Calculated properties

AlN(10-10), with one NH2 on each top Al and one H on each top N, surface N atom (bonded to H and Al, and to Si of the adsorbate; accepting 2 H bonds from N, donating an H bond to N; level with the adsorbate-free surface's top heavy atom) beside the adsorbed product of the step N-H* + SiH(NMe2)3 → N-SiH(NMe2)2* + HNMe2, coverage 1.08 per nm² by HSE06 ΔSCF on r²SCAN+rVV10 geometries (remark: its lab check passed, but had no case like this; the product may have lower forms) -> binding energy Eb of the nitrogen 1s level with respect to the vacuum level of the surface without adsorbates (calibrated to one measured line) 401.21 eV, nitrogen 1s core-electron binding energy shift (ΔCEBE) from the same level in the substrate 0.27 eV
bare GaAs (110) substrate, F atom (bonded to C; F-C 1.40 Å; one of 2 alike) of intact adsorbed hexafluorobutadiene, coverage = 0.74/nm2 by HSE06 ΔSCF on r²SCAN+rVV10 geometries (remark: its lab check passed, but had no case like this) -> binding energy Eb of the fluorine 1s level with respect to the vacuum level of the surface without adsorbates (calibrated to one measured line) 690.80 eV
third transition state in the aqueous cleavage of the Si-O bond of Si(OH)3-OAl(OH)3⁻ (a cluster model of a silicate of Al) by OH⁻, 3 further explicit waters, etchant at 1 mol/L, associative path; at this point: Si-O breaks by B3LYP-D4/C-PCM (remark: continuum solvation is poor at so high a charge) -> imaginary frequency magnitude 167 cm-1
α-AlF3(01-12) at its fivefold site, ligand transfer F* + SiCl4 → Cl* + SiFCl3, which hands Cl to a top Al atom (originally bonded to 5 F), 1.92 nm² cell by HSE06-D3(BJ)//r²SCAN+rVV10 (remark: not checked against measurements) -> energy of the most strongly bound state found relative to the separated reactants -1.26 eV
SiHMe3 adsorbed on θ-TaN(0001), with a full layer of NH in the places of the next N, coverage 1.12 per nm², intact by r²SCAN+rVV10 (remark: an idealized termination) -> adsorption-induced deformation energy of the surface 0.01 eV, adsorbate strain energy (distortion/interaction analysis) 0.00 eV, interaction energy (E_int) of the distorted fragments, adsorbate and surface -0.46 eV, change in nonlocal dispersion energy on adsorption -0.34 eV
monoclinic zirconia (P21/c), defect pair of Ga substituting for Zr and a F interstitial, charge -2, on the O site with 3 Zr at 2.05 to 2.16 Å, atom: O with 1 Ga at 1.91 Å, 2 Zr at 2.07 to 2.08 Å and 1 F at 2.38 Å, 1.9 Å from the defect by r²SCAN -> ground-state partial charge on oxygen from Bader analysis -1.28 e, O Bader charge variation ΔQ with respect to the perfect lattice 0.02 e
single Zr adatom at a close-packed step on the Ni(100) surface by transition-state theory on RPBE (remark: the same calculation in r2SCAN+rVV10 missed its lab check on barriers; the adatom is metastable, as it's lower once it enters or rearranges the surface) -> downhill hop rate across the step edge, per path, 25 °C 5.9e-10 s⁻¹, downhill hop rate across the step edge, per path, 100 °C 1.2e-05 s⁻¹, downhill hop rate across the step edge, per path, 250 °C 1.0 s⁻¹, downhill hop rate across the step edge, per path, 400 °C 560 s⁻¹
zinc-blende gallium phosphide, Cr substituting for Ga, charge 0, spin 3/2, about C3v symmetry, nucleus: Cr with 4 P at 2.36 to 2.38 Å, part of the defect and with the most spin by PBEsol on HSE06 geometries -> net spin within the atom's Voronoi cell 2.986 electrons
added Hf atom in a-TaB2, starting positions at the largest voids, after relaxation, mean over sites by RPBE on r²SCAN geometries (remark: not checked against measurements; a learned potential made the glass; the glass settled further at some sites) -> E_sol vs. bulk Hf -0.37 eV
a-SiO2 (4.1 OH/nm²), band of the O-H stretch of weakly hydrogen-bonded OH bonded to Hf and Si (one mode per cell) at the reacting site before the step (O)2HfCl2* + H2O → (O)2HfCl(OH)* + HCl (earlier: HfCl4 binds at O-H and loses Cl as HCl, then the grafted group loses Cl as HCl to another O-H), A_cell = 1.5 nm² by HSE06-D3(BJ) (remark: not checked against measurements; one small patch, and a learned potential made the glass) -> IR intensity per cell from the dynamic dipole normal to the surface 31 km/mol
wurtzite gallium nitride, defect pair of Al substituting for Ga and Mn substituting for Ga, charge -1, spin 5/2, about C1 symmetry, nucleus: Ga with 4 N at 1.90 to 1.96 Å, 3.2 Å from the atom with the most spin, mean of 2 alike by r²SCAN on HSE06 geometries -> ⁶⁹Ga quadrupole coupling constant -12.3 MHz, net spin within the atom's Voronoi cell 0.011 electrons
Ru(cyclo[CCHCHCHCH])Cp adsorbed on Al/Ru-terminated RuAl(110) by rev-vdW-DF2 (remark: this method missed its lab check; an adsorbate's ring lies on the surface, and has nearly left its metal) -> formation energy with Ru(s), CH4(g) and H2(g) as reference states 9.74 eV
amorphous phase of In-Ga-Zn-O with 10:1:1 cation stoichiometry, O atom (bonded to 4 In at 2.12 to 2.24 Å) (the lower in coupling of 2 such), melt-quench model no. 5, without defects by HSE06 on r²SCAN geometries (remark: such values missed their lab check; a learned potential made the glass) -> electric quadrupole coupling constant C_Q of the O-17 nucleus -1.61 MHz
gas-phase oxidative addition NbHCp2 + N2H4 → NbH(NH2)2Cp2 by PBE0-D3(BJ)//ωB97X-D3(BJ) (remark: the same calculation in ωB97M-V missed its lab check on transition metals' reaction enthalpies) -> ΔHr(T = 298 K) -178.6 kJ/mol
Zr(NMe2)4 adsorbed on fluorinated anatase TiO2(101), with 5.2 terminal F and 5.2 bridging F per nm², coverage 0.86 per nm², reacted: ZrC8H24N4F (with F from the surface, on F and Ti) by r²SCAN+rVV10 (remark: not checked against measurements; other products may be lower) -> reactive adsorption energy relative to the gas-phase molecule (negative = exothermic) -2.22 eV
initially bare monoclinic HfO2(-111), after adding 10.7 HCl per nm², one impact of a neutral 25 eV Ar atom, target at 0 K, bombarded at normal incidence, line of incidence 1.65 Å from Cl (1.4 Å below the surface) and 0.67 Å from H (4.0 Å below), depth zero at the highest host atom, negative on the vacuum side by r²SCAN molecular dynamics (remark: one trajectory, not a mean) -> instantaneous depth of the bombarding particle 1.2 fs into the trajectory -4.71 Å, instantaneous depth of the bombarding particle 7.1 fs into the trajectory -4.06 Å, instantaneous depth of the bombarding particle 13 fs into the trajectory -3.41 Å, instantaneous depth of the bombarding particle 18.9 fs into the trajectory -2.76 Å, instantaneous depth of the bombarding particle 24.9 fs into the trajectory -2.11 Å, instantaneous depth of the bombarding particle 30.9 fs into the trajectory -1.46 Å
tetragonal rutile tin dioxide, defect pair of Ga substituting for Sn and Sb substituting for Sn, most stable geometry for each charge state by HSEsol (remark: the pair may not be bound; the supercell may bias an open shell's anisotropy; not checked against measurements) -> ∂E^f/∂ε_biax, (001) plane, tensile ε > 0, q = +2, EF = VBM 63 meV/%, strain derivative of the defect formation energy under uniaxial tension along [100], charge state +2, Fermi level at the VBM 12 meV/%
uncovered (110) face of molybdenum, Si atom (bonded to C and 3 Cl) of intact adsorbed SiMeCl3, coverage = 0.89/nm2 by r²SCAN on r²SCAN+rVV10 geometries (remark: at best metastable, as a reacted form is lower) -> initial-state Bader charge of Si (no core hole) 2.81 e, q_Bader(Si) with the core hole (hole charge included) 1.82 e, adsorbate's uptake of Bader electrons in response to core ionisation (overstates the charge transfer) 0.82
diamond (carbon), defect pair of a substitutional Be dopant and a substitutional Ge dopant, charge -1, spin 1/2, about C3v symmetry, nucleus: C with 4 C at 1.53 to 1.56 Å, 3.77 Å from the atom with the most spin, mean of 3 alike by HSE -> principal ¹³C hyperfine coupling constant of smallest magnitude 16.2 MHz, principal ¹³C hyperfine coupling constant of intermediate magnitude 16.4 MHz, ¹³C hyperfine principal value Azz (largest in magnitude) 25.1 MHz, core polarisation term of the ¹³C isotropic HFCC -1.87 MHz
the gas-phase dissociative electron attachment e⁻ + SeH(OSiMe3) → SeH + OSiMe3⁻ by CCSD(T)//ωB97X-D3(BJ) (remark: not checked against measurements) -> minimum energy thermochemically required for the reaction at 0 K -0.31 eV
the aqueous cleavage of the Si-C bond of Si(OH)3-CF3 (a cluster model of a low-k film, as made or after a plasma) by F⁻, 3 further explicit waters, etchant at 1 mol/L, associative path by ωB97M-V/SMD//B3LYP-D4 (remark: this method missed its lab check) -> Gibbs free energy of activation ΔG‡ at 25 °C for the greatest climb from the reactants or any previously reached minimum 67.6 kJ/mol, log10(k_Eyring/s⁻¹) per bond at 25 °C with 1 mol/L etchant 1.0, log10 of the dilute-limit bimolecular TST rate constant per bond in M⁻¹ s⁻¹ at 25 °C 5.2
zinc-blende aluminum arsenide (F-43m), defect pair of Be substituting for Al and O substituting for As, charge 0, C3v symmetry, local vibrational mode: the 3rd highest of 7 by PBEsol at r²SCAN's lattice (remark: may lie within the host's longitudinal optical band) -> harmonic wavenumber for a supercell of 64 lattice sites with single-k-point sampling 408 cm-1
ordered Ga0.75Al0.25P (P-43m), Ge substituting for Ga, ordered alloy, chemical potentials referenced to the elemental phases by rev-vdW-DF2 with HSE06 band edges (remark: not checked against measurements) -> defect formation energy E^f for a mid-gap Fermi level 1.10 eV, defect charge state q (EF at midgap) 1 e
the gas-phase protolysis In(CH3)Cl2 + HCl → InCl3 + CH4 by transition-state theory with Eckart tunneling on CCSD(T)//ωB97X-D3(BJ) (remark: the same calculation in ωB97M-V missed its lab check on rates; its basis overbinds saddles with such heavy atoms, so the barrier is probably too low) -> log10 k at 100 °C (high-pressure limit, k in cm³ molecule⁻¹ s⁻¹) -21.5, log10 k at 200 °C (high-pressure limit, k in cm³ molecule⁻¹ s⁻¹) -19.9, log10 k at 300 °C (high-pressure limit, k in cm³ molecule⁻¹ s⁻¹) -18.7, log10 k at 400 °C (high-pressure limit, k in cm³ molecule⁻¹ s⁻¹) -17.9
antiparallel-stacked bilayer of ZnCl2 in the CdI2 structure on GaS, AbbA AcB configuration, anion positions in capital letters, lowest plane first, strained to remove the lattice mismatch by HSE06-D3(BJ) on r²SCAN+rVV10 geometries (remark: not checked against measurements) -> potential step (top vacuum minus bottom vacuum) 29.4 mV
surface reaction SiBrI2(a) → SiI2(a) + Br(a) on the Si termination of HfSi(210) (unit cell axes b < c < a) by RPBE//rev-vdW-DF2 (remark: the saddle is mainly another motion than the bond's breaking; further bonds break past the saddle) -> activation energy (Ea) relative to the adsorbed reactant state 0.08 eV
amorphous In-Ga oxide (In:Ga = 1:5), O atom (neighbours Ga at 1.77 Å (which has 4 O), Ga at 1.82 Å (3 O); 2.96 Å from the defect) at an O vacancy (charge 0; the missing O was bonded to 3 Ga; nearest metals Ga at 1.5 Å, Ga at 1.5 Å, Ga at 3.4 Å, Ga at 3.7 Å and Ga at 3.7 Å) by r²SCAN (remark: not checked against measurements; a learned potential made the glass; includes a lasting rearrangement of the glass; with the core hole its sign may differ) -> initial-state O 1s core-level binding energy shift relative to the O average in the defect-free film -1.29 eV, O 1s binding energy shift in the initial-state approximation, relative to the same atom without the defect -1.10 eV
initially bare 4H-SiC(11-20), after adsorbing 3.7 HF per nm², 1.07 nm² cell by RPBE//r²SCAN+rVV10 (remark: r2SCAN+rVV10 missed its lab check on level shifts) -> E_vac(modified) − E_vac(unmodified), each relative to the potential deep in the slab 0.13 eV
Cd-doped wurtzite ZnO with Cd on 25% of cation sites, (0001) film, biaxial strain ε = 0%, one quasi-random cation arrangement in a Zn36Cd12O48 cell by r²SCAN+rVV10 (remark: not checked against measurements) -> static k value perpendicular to the c-axis at fixed strain 9.69, ε33^S (static) 10.57
BP (F-43m) at 3.12% Se occupancy of the P site (1.3×10²¹ Se atoms per cm³), neutral dopants in a periodic supercell, undoped r2SCAN lattice parameters, without SOC by HSE06 on r²SCAN geometries (remark: not checked against measurements) -> VBM energy of the doped crystal relative to the pristine VBM, after alignment at the host cores -0.067 eV, retained spectral weight at the valence band maximum (VBM) 99 %, fraction of the valence band edge state on selenium 1.4 %, EC(doped) − EC(undoped) with the host cores aligned -0.105 eV, Bloch spectral weight of the CB edge 98 %, CBM weight on Se 3.5 %
nickel monosilicide (Pnma), Sc diffusion via vacancies, Ni-site species + V_Ni pair, cell setting with b < a < c by r²SCAN (remark: this method missed its lab check; an upper bound) -> activation energy for diffusion with a frozen-in vacancy concentration 1.41 eV
intermediate of hydrolytic Si-Ge bond cleavage by water in SiH2(GeH3)-GeH3 (SiGe cluster) in aqueous solution, 4 further explicit waters, in pure water, direct path with no adduct; at this point: with the bond broken and a new group on the center by ωB97M-V/SMD//B3LYP-D4 -> intrinsic atomic orbital (IAO) charge on the Si center 0.89 e, IAO-derived partial atomic charge on the Ge being displaced -0.33 e, Wiberg bond index (WBI) for the new Si-O bond 0.74